First-principles data

According to r²SCAN, Mg₂CdIn₆Ge₃P₁₂ (space group #23) has a computed SOC-corrected band gap of 1.47 eV. At the r²SCAN level, AlSbO₄ (space group #109) shows a shear modulus of 131 GPa and an elastic modulus of 328 GPa. At the r2SCAN+rVV10 level, LiAlO₂ (space group #62) shows an enthalpy of formation of -3.0 eV per atom. Experimentally, LiAlO2 (γ, P41212) has a formation enthalpy of -1188.7 kJ/mol, or -3.0799 eV/atom (298.15 K, solution calorimetry). According to DD-r2SCANH with spin-orbit coupling, Cs₃CuSiTe₃Se (space group #8) has a computed band gap of 2.7 eV. According to r2SCAN with the gap of HSE06, with independent particles, Ag2CdGeTe4 (space group I-4) has an imaginary part of the film's refractive index at 248 nm of 1.69 and a refractive index n of the film at 248 nm of 2.55. According to r2SCANh, NiIn₂O₄ (space group #91) has a net magnetization of 0.0 μB per atom. At the r²SCAN level, Ni₄VO₄(PO₄)F₂ (space group #14) shows a crystallographic density D_x of 4.55 g/cm³, an E_compound − E_competing phases of 46 meV/atom and a cohesive energy of the solid of 5.15 eV per atom. At the r²SCAN level, BaPd₄Sb₄ (space group #63) shows a frequency of the highest optical mode at q = 0 neglecting LO–TO splitting of 177 cm-1 and a lowest optical phonon frequency of -35 cm-1. According to HSE, Ca₃Cu₂Zn₂Sb₄ (space group #164) has a computed band gap of 0.2 eV. At the r²SCAN level, Rh₂O₃(II) shows a computed direct band gap of 0.98 eV. Experimentally, Rh2O3 (III, Pbca) has a band gap of 1.2 eV. According to r²SCAN, Cs₃SrSiS₄I (space group #14) has a high-frequency dielectric constant ε_∞ (r2SCAN) of 3.39. At the r²SCAN level, the (201) surface of SrPt2Ge2 (space group P21/c) shows a surface energy γ of 0.9 J/m². According to HSE, TaON (space group P21/c) (wavelength: 193) has a refractive index n at 193 nm from the HSE06 band structure of 2.25 and a double refraction at 193 nm calculated from HSE06 hybrid-functional bands of 0.305. According to r2SCAN+rVV10, BiIn3Te2 (space group P-3m1) has an enthalpy of formation of -0.3 eV per atom. According to r2SCAN+D4, HgV₂O₆ (space group #60) has a bulk modulus B of 130 GPa. According to GGA-PBEsol, the (001) surface of Y₅Zr₆NbN₁₂ (space group #123) has a surface energy γ of 1.1 J/m². At the r²SCAN level, pyrite-type GeN2 (space group Pa-3) shows an enthalpy of formation of 0.2 eV per atom. At the r²SCAN level, Cu₃Mg₂SbO₆ (space group #167) shows a κ_L along the highest-κ direction at 300 K (r2SCAN, BTE) of 17.67 W/m·K. According to r²SCAN, wurtzite BeSe has a bulk modulus B of 79 GPa. In experiments on BeSe (zincblende, F-43m), the bulk modulus is 92 GPa. At the r²SCAN level, AlP (space group #46) shows an enthalpy of formation of -0.6 eV per atom. Measurements on AlP (F-43m) find a formation enthalpy of -0.863 eV/atom (298 K). According to r²SCAN, the (100) surface of ZrTiN2 (space group I41/amd) has a work function φ of 2.4 eV. According to r²SCAN, ScTiN₂ (space group #227) (spin-orbit: if heavy) has an electrical resistivity of a square nanowire 8 nm wide at 300 K (r2SCAN, with any SOC correction) of 28.3 μΩ-cm. According to r2SCAN+rVV10, La₇Te₈ (space group #212) has a net magnetization of 0.0 μB per atom. According to r²SCAN, the (110) surface of Mg₄B₆O₁₃ (space group #217) (remark: may be polar) has a surface energy γ of 1.9 J/m².